{"compound": "Zr6ZnSn", "space_group": "Pm-3, cubic", "method": "r2SCAN", "gravimetric H2 uptake in the first step [%]": 0.51}
{"compound": "Zr4Ir", "space_group": "I4/m, tetragonal", "method": "r2SCAN", "gravimetric H2 uptake in the first step [%]": 0.36}
{"compound": "Sc5As4Te", "space_group": "R-3m, rhombohedral", "method": "r2SCAN", "gravimetric H2 uptake in the first step [%]": 0.15}
{"compound": "MgZr2Ag", "space_group": "P4mm, tetragonal", "method": "r2SCAN", "gravimetric H2 uptake in the first step [%]": 0.64}